Calculated properties

We ran PBEsol on the neutral copper vacancy in ordered Mg$_{0.25}$Zn$_{0.75}$Cu [P4/mmm, tetragonal] (32-atom simulation cell, with respect to the elemental phases) and found that its formation energy is 0.43 eV.

We ran HSE06 on a neutral V vacancy in V2ZnN [P63/mmc] (32-atom cell, from the pure elements) (remark: doubtful: it includes the strain energy of another functional's geometry) and found that its formation energy is 2.11 eV.

We ran LDA on neutral antisite aluminum on the ruthenium sublattice (next to 8 Al, 1 Ni and 5 Ru) in Al$_2$NiRu$_2$ [I4mm, tetragonal] (25-atom simulation cell, with respect to the elemental phases) (remark: doubtful: it includes the strain energy of another functional's geometry) and found that its formation energy is 0.18 eV.

When neutral antisite hafnium on the zirconium sublattice in AgZrHf$_2$N [P4/mmm, tetragonal] (30-atom simulation cell, with respect to the elemental phases) is calculated with HSE06 (remark: doubtful: it includes the strain energy of another functional's geometry), the formation energy is 0.15 eV.

We ran MS1 on a neutral Na antisite on the Sn site (NaSn) in rhombohedral SnMnNa2Br6 [R3] (40-atom cell, from the pure elements) (remark: doubtful: it includes the strain energy of another functional's geometry) and found that its formation energy is -1.50 eV.

When neutral antisite gold on the scandium sublattice in AlZn$_2$Au$_4$Sc [R-3m, rhombohedral] (32-atom simulation cell, with respect to the elemental phases) is calculated with SOGGA (remark: doubtful: it includes the strain energy of another functional's geometry), the formation energy is 2.13 eV.

When the neutral scandium vacancy in rock-salt ScN (32-atom simulation cell, N-rich chemical potentials) is calculated with PET-MAD-S 1.6 (machine-learned potential), the formation energy is 4.32 eV.

When neutral antisite phosphorus on the cobalt sublattice in CoRhP [P4/nmm, tetragonal] (24-atom simulation cell, with respect to the elemental phases) is calculated with r²SCAN, the formation energy is 2.55 eV.